DFT results

According to DFT-HSE06, C on B's site next to N on B's site in h-BN (space group P63/mmc) (at the measured lattice, charge 0, spin 1/2, about C1 symmetry, nucleus: B with 3 N at 1.43 to 1.44 Å, 2.42 Å from the atom with the most spin, the higher in isotropic coupling's size of 2 such) (remark: in a test radical the isotropic part was over 25% off the all-electron value) has a principal ¹¹B hyperfine value (smallest in size) of 13.8 MHz, a principal ¹¹B hyperfine value (middle in size) of 15.0 MHz, a principal ¹¹B hyperfine value (largest in size) of 22.7 MHz and a core-polarization part of the isotropic ¹¹B hyperfine coupling of -1.56 MHz.